Compound & System & Functional & Remark & Result \\
\hline
the reaction SiH3I* → SiH2I* + H* on Cu(111) & - & RPBE//rev-vdW-DF2 & not checked against measurements & reaction energy (each species adsorbed separately) -0.66 eV \\
CH2-bridged OSG (SiCOH) with CH2 at 25% of the bridging sites (modeled as Si32C16O48H32) & reaction Si-O + HCl → Si-Cl + H-O of one molecule with one Si-O bond, one site picked for a low-lying TS, d(Si–O) = 1.63 Å, ∠Si–O–Si = 134°, attacked Si bound to 2 O + 2 C, leaving O to 2 Si & r2SCAN on r2SCAN+rVV10 geometries & the same calculation in r2SCAN+rVV10 missed its lab check on reaction energies; the glass is a bond-switching model; the attacked bond doesn't fully break & reaction energy (from the free gas and the empty glass, negative if favourable) 0.88 eV \\
surface reaction HF* → F* + H* on the Si-terminated MnP-type RhSi(011) surface (axes b < a < c) & - & RPBE//rev-vdW-DF2 & not checked against measurements & reaction energy (each species adsorbed separately) -1.51 eV \\
the reaction HCl* → Cl* + H* on Al-terminated RuAl(100) precovered with 20.5 O per nm² & 1.07 nm² cell & rev-vdW-DF2 & not checked against measurements; the surface itself rearranges; the layer rearranges into a lower form than its reference; an adsorbed state may be short-lived; the layer has a lower arrangement that the search missed; may include a further rebuilding of the surface & reaction energy (each species adsorbed separately) -1.47 eV \\
amorphous HfO2 with 6.7 OH per 100 Å² of surface & reaction [C4H9S]* + HfI4 → I* + [C4H9S]HfI3 at a full inhibitor layer of butanethiol (bound by BuSH + OH* → C4H9S* + H2O; 3.3 per nm²), less one molecule per cell,, surface cell area 1.19 nm² & optB88-vdW//r2SCAN+rVV10 & not checked against measurements; in the adsorbed product the ligand only bridges to the surface; one patch of a glass that a learned potential made & reaction energy (from the separated reactants to the adsorbed products) -1.45 eV \\
SiH2Cl2* dissociation to SiH2Cl* + Cl* over the Ru/Si-terminated CsCl-type RuSi(110) slab & - & rev-vdW-DF2 & not checked against measurements & reaction energy (each species adsorbed separately) 0.29 eV \\
Ru(0001) with 1.0 F/nm² on the terrace & etch step *RuO + *F → RuOF(g) (the Ru is an adatom, and takes F from the terrace), 1.01 nm² supercell & r2SCAN+rVV10 & not checked against measurements; a structure isn't fully relaxed & reaction energy (to the adsorbed products, before desorption) -0.29 eV; reaction energy (to the adsorbed product in its lowest form found) -0.47 eV \\
amorphous SiO2 with 4.1 OH per 100 Å² of surface & reaction O-H* + Zr(NMe2)4 → O-Zr(NMe2)3* + HNMe2 (Zr(NMe2)4 = tetrakis(dimethylamido)zirconium) at a full inhibitor layer of acetic acid (bound by AcOH + OH* → C2H3O2* + H2O; 3.4 per nm²), surface cell area 1.45 nm² & ωB97M-V//r2SCAN+rVV10 & not checked against measurements; one patch of a glass that a learned potential made; the slab has a lower form & reaction energy (from the separated reactants to the adsorbed products) -1.58 eV; reaction energy (from the separated reactants to the separated products) -1.28 eV \\